Simulation summary

the reaction of adsorbed Hf(NH)I to give adsorbed Hf(HI)N on a slab of HfN(100) terminated by Hf/N was studied in rev-vdW-DF2 (remark: this method missed its lab check; the program warned about an electronic state), where its intrinsic activation energy of the surface step, from the adsorbed reactant equals 3.36 eV.
the reaction CNH2* → NH2* + C* on Si-terminated hexagonal MoSi2(10-11) was studied in rev-vdW-DF2 (remark: this method missed its lab check), where its intrinsic activation energy of the surface step, from the adsorbed reactant equals 1.32 eV.
Within optB88-vdW//rev-vdW-DF2, the reaction RhH(PF3)4* → RhH(PF3)3* + PF3* on Si-terminated MnP-type RhSi(011) (axes b < a < c) precovered with 5.1 I per nm² (A = 1.58 nm²) (remark: the same calculation in rev-vdW-DF2 missed its lab check on clean surfaces' barriers; the layer rearranges into a higher form than its reference, and a lower one may exist; the search may have missed a lower arrangement of the layer) is found to have an intrinsic activation energy of the surface step, from the adsorbed reactant of 0.91 eV and a TS energy vs. gas-phase reactant of 0.27 eV.
Within optB88-vdW//rev-vdW-DF2, the surface reaction CH$_{3}$CHNHCH$_{3}$_ads → CH$_{3}$CNHCH$_{3}$_ads + H_ads on single-crystal Ru(10$\bar{1}$5) (remark: the same calculation in rev-vdW-DF2 missed its lab check) is found to have an intrinsic activation energy of the surface step, from the adsorbed reactant of 0.63 eV.
Within RPBE//rev-vdW-DF2, AlH–acac bond cleavage in AlH(acac)*, leaving AlH* and acac*, on Mo(110) (acac: acetylacetonate) (remark: DFT didn't follow the whole path) is found to have an intrinsic activation energy of the surface step, from the adsorbed reactant of 0.62 eV.
Within r²SCAN+rVV10//rev-vdW-DF2, the reaction Rh(cod)(Cp)* → Rh(cyclo[CH2CH2CHCHCH2CHCHCH])(Cp)* + H* on Rh(111) precovered with 7.6 O per nm² (1.57 nm² cell, cod: 1,5-cyclooctadiene) (remark: the same calculation in rev-vdW-DF2 missed its lab check on clean surfaces' barriers; the layer rearranges into a higher form than its reference, and a lower one may exist; the search may have missed a lower arrangement of the layer; the slab's lower magnetic state isn't used) is found to have an intrinsic activation energy of the surface step, from the adsorbed reactant of 0.77 eV and a change in apparent activation energy relative to the clean surface, both measured from the gas phase of 0.30 eV.
Within rev-vdW-DF2, the reaction C2H2* → 2 CH* on Ir(111) precovered with 7.8 CH per nm² (A = 1.03 nm²) (remark: this method missed its lab check on clean surfaces' barriers; the barrier may be too high, as the path starts above the reactants' lowest state) is found to have an intrinsic activation energy of the surface step, from the adsorbed reactant of 1.20 eV and an E$_{a}$ of the reverse step, with the products adsorbed apart as the reference of 1.32 eV.
Within r²SCAN+rVV10//rev-vdW-DF2, decomposition of adsorbed CH$_{3}$C(O)$_{2}$CHC(CH$_{3}$)O to adsorbed CH$_{3}$C(CH)O and adsorbed CH$_{3}$C(O)O on the Ni(111) surface (remark: the same calculation in rev-vdW-DF2 missed its lab check) is found to have an intrinsic activation energy of the surface step, from the adsorbed reactant of 0.43 eV.